Computed values

ordered TiSi₀.₆₂₅Ge₀.₃₇₅ [P2/m], +1.5% biaxial strain in the (001) plane | DFT-PBEsol (remark: doubtful) | strain energy E_s: 3.361 meV/atom
ordered W₀.₂₅Mo₀.₇₅SSe [P3m1], +1.5% uniaxial strain along [11-20] | PET-MAD-S 1.6+D3(BJ) (machine-learned potential) | strain energy E_s: 2.369 meV/atom | uniaxial stress (tension positive): 2.675 GPa
GaAl₂P₃ [P3m1], -1.6% biaxial strain in the (0001) plane | GFN1-xTB (tight binding) | strain energy E_s: 5.185 meV/atom | mean in-plane stress σ_∥ (positive = tensile): -2.534 GPa
GeSb₂Se₂Te₂ [R3m], +1% uniaxial strain along [11-20] | rev-vdW-DF2 | strain energy E_s: 0.482 meV/atom | uniaxial stress (tension positive): 0.546 GPa
WMoS2Se2 [P3m1], -2.4% biaxial strain in the (0001) plane | PBE+D3(BJ) | strain energy E_s: 18.07 meV/atom | mean in-plane stress σ_∥ (positive = tensile): -6.777 GPa
Sr₃HfTiO₇ [I4mm], +1.5% uniaxial strain along [001] | DFT-PBEsol | strain energy E_s: 2.073 meV/atom | uniaxial stress (tension positive): 3.373 GPa
Li₂GeMoO₆ [R3̄], +4.5% shear strain between [11-20] and [1-100] | DFT-PBEsol | strain energy E_s: 7.288 meV/atom | shear stress: 5.450 GPa
rhombohedral barium titanium oxide, -0.5% uniaxial strain along [0001] | PET-MAD-S 1.6 (machine-learned potential) | strain energy E_s: 0.227 meV/atom | uniaxial stress (tension positive): -1.139 GPa